DFT results

amorphous In-Ga oxide (In:Ga = 1:2), O atom (bonded to 1 In and 3 Ga; 3.27 Å from the defect) at an O vacancy (charge +2; the missing O was bonded to 1 In and 2 Ga; nearest metals Ga at 1.7 Å, Ga at 1.9 Å, In at 2.2 Å, In at 3.2 Å and Ga at 3.5 Å); LAK on r2SCAN geometries (remark: such values missed their lab check; a learned potential made the glass); ¹⁷O C_Q: -2.16 MHz
amorphous In2O3, O atom (bonded to 4 In; 2.74 Å from the defect) at an O vacancy holding two H (charge 0; as two H on metals; the missing O was bonded to 4 In; nearest metals In at 1.8 Å, In at 2.4 Å, In at 2.5 Å, In at 3.1 Å and In at 3.7 Å); LAK on r2SCAN geometries (remark: such values missed their lab check; a learned potential made the glass); ¹⁷O C_Q: -1.46 MHz
amorphous oxide of Ga and Zn in the atomic ratio 1:5, O atom (bonded to 1 Ga and 2 Zn; 2.64 Å from the defect) at interstitial H (charge -1; as H on metal; nearest metals Zn at 1.6 Å, Zn at 1.8 Å, Zn at 2.6 Å, Ga at 2.9 Å and Zn at 3.2 Å); HSE06 on r2SCAN geometries (remark: such values missed their lab check; a learned potential made the glass; usually not the lowest form at this charge); ¹⁷O C_Q: 4.80 MHz
amorphous phase of InGaZnO4 (270 K/ps quench), O atom (bonded to 1 In, 1 Ga and 1 Zn; to 2 In, 1 Ga and 1 Zn without the defect; 2.32 Å from the defect) at interstitial H (charge -1; as a hydroxyl; nearest metals Zn at 2.5 Å, In at 2.5 Å, In at 2.7 Å, Zn at 2.7 Å and Zn at 2.8 Å); HSE06 on r2SCAN geometries (remark: such values missed their lab check; a learned potential made the glass; the structure isn't a minimum in HSE06; it may ionize in a larger cell; metals trap two of the electrons, and in HSE06 such forms are almost never as stable as charge +1; includes a lasting rearrangement of the glass); ¹⁷O C_Q: 3.93 MHz